With transition-state theory on optB88-vdW//r2SCAN+rVV10, we obtain for the reaction O-H* + HfCl4 → O-HfCl3* + HCl at a full inhibitor layer of butyltrihydroxysilane (bound by Si(nBu)(OH)3 + H* → SiC4H11O2* + H2O; 2.8 per nm²) on amorphous SiO2 film surface with an areal OH density of 4.1/nm² (1.45 nm² surface unit cell, gas-phase pressure of 10 Pa) (remark: not checked against measurements; one patch of a glass that a learned potential made; the slab has a lower form; with estimated vibrations) a log10 of the forward rate constant from the adsorbed state (s⁻¹) at 250 °C of 0.8.

Calculations on the reaction [C5H7O2]* + TiCl4 → Cl* + [C5H7O2]TiCl3 at a full inhibitor layer of acetylacetone (enol) (bound by Hacac + NH2* → C5H7O2* + NH3; 3.4 per nm²), less one molecule per cell, on amorphous Si3N4 with 4.3 NH2 and 4.3 NH per nm² (1.16 nm² cell, gas at 10 Pa) with transition-state theory on optB88-vdW//r2SCAN+rVV10 (remark: not checked against measurements; its edge-sharing tetrahedra may be unusually reactive; one patch of a glass that a learned potential made; the slab has a lower form; with estimated vibrations) yield a log10 of the forward rate constant from the adsorbed state (s⁻¹) at 250 °C of -12.1.